Simulation summary

With r2SCAN, we obtain for cubic HfFePtAl in #216 a states at the Fermi level of 0.34 per eV per atom. With r2SCAN, we obtain for orthorhombic Sr$_2$PtAu in #38 a states at the Fermi level of 0.39 per eV per atom. Calculations on hexagonal Zr$_3$Ti$_3$NiAs$_2$ in #189 with r2SCAN yield a states at the Fermi level of 0.75 per eV per atom. With r2SCAN, we obtain for rhombohedral NiTi$_4$S$_8$ in #166 a states at the Fermi level of 0.47 per eV per atom. With r2SCAN, we obtain for Ti4CrBi2 in I4/mcm a states at the Fermi level of 0.25 per eV per atom. With r2SCAN, we obtain for tetragonal SrCo$_2$AsP in #107 a states at the Fermi level of 0.50 per eV per atom. With r2SCAN, we obtain for orthorhombic ZrNiPt in #63 a states at the Fermi level of 0.66 per eV per atom. With r2SCAN, we obtain for orthorhombic LaCu$_3$Si in #63 a states at the Fermi level of 0.45 per eV per atom.